Computed values

Task: estimate the LAK on r2SCAN geometries result for a Ga atom (bonded to 4 O; 3.61 Å from the defect) at an O vacancy (charge +2; the missing O was bonded to 1 Ga and 3 Zn; nearest metals Ga at 2.3 Å, Zn at 2.6 Å, Zn at 3.1 Å, Zn at 3.5 Å and Ga at 3.6 Å) in amorphous InGaZnO4 of low density (5.53 g/cm³) (remark: such values missed their lab check; a learned potential made the glass).
Answer: quadrupole interaction constant C_Q of the ⁷¹Ga nucleus -22.3 MHz

Task: estimate the r2SCAN+rVV10 result for the band of the Ge-H stretch of GeH bonded to three Si (one mode per cell) at the reacting site before the step Si-H* + MoO2Cl2 → Si-MoO2Cl* + HCl on Si0.5Ge0.5(100)-(2×1), with one H on each dimer atom (1.2 nm² cell) (remark: one random arrangement of the alloy).
Answer: avg. bond length (stretching bonds) 1.539 angstrom and Cartesian harmonic force constant k coupling the two atoms along their bond 15.0 eV/Å²

Task: estimate the DFT (PBEsol) result for the [001] step on the (110) surface of tungsten disilicide (WSi₂) (C11b structure, unreconstructed, one layer high, from the vicinal (530) surface with terraces 9.1 Å wide).
Answer: step relaxation energy per period (unrelaxed minus relaxed) 162 meV, number of extra broken bonds per step period relative to the terraces (3.13 Å cutoff) 6, unit cell length along the step edge 7.82 angstrom and step height h 2.27 angstrom

Q: What does B2GP-PLYP-D3(BJ)//ωB97X-D3(BJ) give for gas-phase negative ion formation via e⁻ + ZrF₃ → ZrF₂ + F⁻ (remark: not checked against measurements; a ground state's spin is unsure)?
A: The minimum energy thermochemically required for the reaction at 0 K is 3.58 eV.

Task: estimate the r2SCAN+rVV10//rev-vdW-DF2 result for *POF₃ → *PF₂O + *F over Mo(110) (remark: the same calculation in rev-vdW-DF2 missed its lab check).
Answer: E_TS − E_IS, with the adsorbed reactant as initial state 0.01 eV and transition-state level on the energy profile, with the gas-phase reactant as zero -1.88 eV

Q: What does ωB97M-V//r2SCAN+rVV10 give for the etch step *In + *PH + HCl(g) + H2O(g) → *In-Cl + *PH-H + H2O(g) (HCl splitting its H-Cl bond over In and PH, with H2O as the proton's relay) on InP(100)-(2×2), ending in P dimers with one H each (surface area of 1.39 nm² per cell) (remark: not checked against measurements; a lower path may exist)?
A: The activation energy from the adsorbed state is 0.84 eV, the E_TS relative to the separated reactants is 0.08 eV and the E_a,rev (from the adsorbed products) is 1.33 eV.

Task: estimate the ωB97M-V//r2SCAN+rVV10 result for the reaction Mn* + CO(g) → Mn(CO)* at a top Mn atom (originally bonded to 5 Cl) on MnCl₂(10-14) slab (surface area of 1.58 nm² per cell) (remark: not checked against measurements).
Answer: ΔE_rxn for the ligand-uptake step -0.36 eV

Q: What does transition-state theory on optB88-vdW//r2SCAN+rVV10 give for the reaction O-H* + MoOCl4 → O-MoOCl3* + HCl on disordered RuO2 layer on Ru(0001), with 3.8 OH per nm² (a model of ruthenium's native oxide) (1.57 nm² cell, gas at 10 Pa) (remark: not checked against measurements; its electronic state is in doubt; one patch of a glass that a learned potential made; other bonds change too; with estimated vibrations)?
A: The −k_B d ln k_des/d(1/T) of the gaseous product at 250 °C is 0.44 eV and the log10 k_des (k_des in s⁻¹) for the gaseous product at 250 °C is 11.0.

Q: What does r2SCAN+rVV10 give for SiH2(NEt2)2 adsorbed on TiN(111), with a full layer of O in the places of the next N (molecularly adsorbed at 0.68 per nm²) (remark: an idealized termination; at best metastable, as a reacted form is lower in r2SCAN+rVV10; a bond of the surface opens)?
A: The net Bader charge of the adsorbate is 0.22 e and the Δφ upon adsorption is -2.03 eV.

Q: What does r2SCAN+rVV10 give for the reaction Zr-O + NH3 → Zr-NH2 + H-O of one molecule with one Zr-O bond in amorphous ZrO₂ network (one typical bond, r = 2.04 Å, θ(Zr–O–Zr) = 106°/142° to it, nearest neighbors of attacked Zr: 6 O, of leaving O: 3 Zr) (remark: this method missed its lab check on reaction energies; a learned potential made the glass; other bonds change too; the search is unsure in glasses with a metal; the molecule splits at another bond first; the attacked bond doesn't fully break)?
A: The energy of the product minus that of the free molecule plus the empty glass is 1.78 eV.

Q: What does scalar-relativistic ωB97M-V give for a single gas-phase pair of neutral Si and K atoms (spin treatment: unrestricted, state: lowest found) (remark: unlike r2SCAN's)?
A: The N↑ − N↓ at 0.15 Å separation is 1.

Task: estimate the HISS result for the Oᵢ defect in α-quartz silica (M_tot = 1 μ_B at q = -1, M_tot = 0 μ_B at q = -2, metastable state at q = -2) (remark: such values missed their lab check).
Answer: energy released on relaxing charge state -1 from the equilibrium geometry of charge state -2 to its own 2.00 eV, S (q = -1, from the q = -2 geometry) 58, 1D effective phonon energy ħΩ, charge -1, -1/-2 CCD 30 meV, energy released on relaxing charge state -2 from the equilibrium geometry of charge state -1 to its own 2.30 eV, S (q = -2, from the q = -1 geometry) 55 and 1D effective phonon energy ħΩ, charge -2, -1/-2 CCD 38 meV

Task: estimate the RPBE//rev-vdW-DF2 result for *AlClI → *AlI + *Cl on the Al/Ni-terminated NiAl(110) facet (remark: this method puts whole depositions too far uphill).
Answer: energy change of the surface reaction, each species adsorbed on its own 0.50 eV

Q: What does RPBE on r2SCAN+rVV10 geometries give for an isolated Ir atom on suspended defect-free single-layer 2H-MoS₂, strained 6% biaxially in tension (remark: the same calculation in r2SCAN+rVV10 missed its lab check)?
A: The depth of the deepest binding site below the free-atom energy (positive if bound) is 3.70 eV and the ΔE_TS for atom permeation, referenced to the gas-phase atom is -2.32 eV.

Task: estimate the DFT (PBEsol) result for zinc-blende-type AlN alloyed with Cr at a cation fraction of 8.33% (fully relaxed, single Al₄₄Cr₄N₄₈ SQS) (remark: not checked against measurements).
Answer: energy relative to the wurtzite phase 16.6 meV per formula unit

Task: estimate the r2SCAN+rVV10 result for the reaction N-H* + Sn(NMe2)4 → N-Sn(NMe2)3* + HNMe2 (first ligand exchange) on AlN(10-10) fully covered by NH₂ on the top Al sites and H on the top N sites, one per site (A = 0.93 nm² per surface cell) (remark: not checked against measurements).
Answer: ΔE_ads before reaction (negative if bound) -0.87 eV, net reaction energy including product desorption, from separated reactants to separated products -0.51 eV, reaction energy from separated reactants to separated products, best site found -0.83 eV, product-complex energy relative to the separated reactants (products adsorbed, not yet desorbed) -0.66 eV and desorption energy of the gaseous product 0.15 eV

Task: estimate the rev-vdW-DF2 result for the reaction SiH2Cl* → SiH2* + Cl* on Si-terminated Mo3Si(110).
Answer: breaking Si-Cl bond distance at the TS 2.54 angstrom, magnitude of the imaginary vibrational wavenumber at the saddle point, slab kept rigid 53 cm-1, net Bader charge of the adsorbate at the transition state -0.64 e and ZPE correction to E_a,fwd -0.02 eV

Task: estimate the RPBE result for cubic rhodium (Rh) (Fm-3m) (uniaxial strain ε_zz, z ⊥ (100), ε_xx = ε_yy = ε_xy = 0) (remark: past the first instability in r2SCAN).
Answer: tensile Cauchy stress σ at a strain of 30% 35.4 GPa and tensile Cauchy stress σ at a strain of 33% 34.7 GPa

Task: estimate the PBEsol on HSE06 geometries result for the N_Si defect in β-silicon nitride (P6₃/m) (charge +2, spin 1/2, about Cs symmetry, nucleus: Si with 4 N at 1.73 to 1.75 Å, 3.35 Å from the atom with the most spin, mean of 2 alike).
Answer: atomic spin population (Voronoi partitioning) 0.002 electrons

Task: estimate the DD-PBE0 on HSE06 geometries result for the Ga_Si–Zn_Si complex in silicon (Si) (charge 0, spin 1/2, about Cs symmetry, nucleus: Si with 4 Si at 2.35 to 2.36 Å, 3.8 Å from the atom with the most spin, mean of 2 alike) (remark: probably depends on the cell's size).
Answer: atomic spin population (Voronoi partitioning) 0.023 electrons

Task: estimate the DFT (PBEsol) result for wurtzite GaN with Li on 4.17% of the cation sites and Hf on 8.33% of the cation sites (stress-free, one quasi-random Ga42Hf4Li2N48 cell) (remark: the same calculation in r2SCAN+rVV10 missed its lab check).
Answer: high-frequency dielectric constant perpendicular to the c axis 6.03 and electronic dielectric constant along [0001] 6.24

Task: estimate the r2SCAN+rVV10 result for a neutral Sn atom on Ge's site in hydrogen-covered germanium (110) surface (A = 1.36 nm² per surface cell).
Answer: ⟨d(Sn–host)⟩ for the bonds of Sn in the top atomic layer 2.60 angstrom, mean distance from Sn in the second atomic layer to its bonded host neighbours 2.60 angstrom, mean Sn–host bond length d_avg at a site in the third atomic layer 2.58 angstrom, mean length of the Sn atom's bonds to the host (in the fourth atomic layer) 2.58 Å and mean distance from tin in the sixth atomic layer to its bonded host neighbours 2.58 angstrom

Q: What does r2SCAN-D4/SMD//B3LYP-D4 give for aqueous-phase HF₂⁻-induced Zn–O cleavage of Zn(OH)(H₂O)₂–OSn(OH)₃ (a cluster representing an oxide of In, Ga, Zn or Sn, such as IGZO or ITO) (3 additional explicit water molecules, 1 M etchant, pathway in which the metal first binds the incoming group) (remark: this method missed its lab check; the metal has fewer neighbors than in many solids, so may react far more easily than its film; the metal may hold too few waters; ωB97M-V's barriers on metals are below measured ones; forms with a further bridge, which can be much lower, were left out)?
A: The overall free-energy barrier ΔG‡ (25 °C, largest climb from the reactants or any earlier minimum) is 34.3 kJ/mol and the log10 of the reaction rate per bond in 1/s from the Eyring equation at 25 °C with 1 M etchant is 6.8.

Task: estimate the transition-state theory on r2SCAN+rVV10 result for the reaction Si-C + HF → Si-F + H-C of one molecule with one Si-C bond in hydrogenated amorphous silicon carbide (SiC:H) with 42% H (modelled as Si40C44H60) (at one 1.9 Å bond picked for a low transition state, with the attacked Si bonded to 4 C, and the leaving C to 4 Si at angles of 84°, 104° and 136° to the bond) (remark: not checked against measurements; the glass is a bond-switching model; no tunnelling or back reaction).
Answer: log₁₀(k_0/s⁻¹) at 900 °C, with the zero-point term absorbed into the prefactor k_0 12.0